{"formula": "gas-phase reaction GaCl2(acac) → GaCl(acac) + Cl", "case": "acac: acetylacetonato", "xc": "a collision-limit estimate on PBE0-D3(BJ)", "remark": "not checked against measurements", "log10 of an upper bound on the high-pressure rate constant in s⁻¹ (200 °C)": -30.3, "log10 of an upper bound on the high-pressure rate constant in s⁻¹ (300 °C)": -21.9, "log10 of an upper bound on the high-pressure rate constant in s⁻¹ (400 °C)": -16.1}
{"formula": "gas-phase reaction [AlH2(OiPr)]2 → 2 AlH2(OiPr)", "xc": "a collision-limit estimate on ωB97M-V//PBE0-D3(BJ)", "remark": "not checked against measurements", "log10 of an upper bound on the high-pressure rate constant in s⁻¹ (200 °C)": -7.3, "log10 of an upper bound on the high-pressure rate constant in s⁻¹ (300 °C)": -2.4, "log10 of an upper bound on the high-pressure rate constant in s⁻¹ (400 °C)": 1.0}